First-principles data

Si₃Ge (P-4m2) with a substitutional In concentration of 2.5×10²⁰/cm³ (2.08% of Ge lattice sites), long-range-ordered alloy, regularly spaced neutral dopants, constrained to the pristine r2SCAN cell, no SO coupling / LAK on r²SCAN geometries (remark: not checked against measurements) / computed band gap of the pristine host 0.929 eV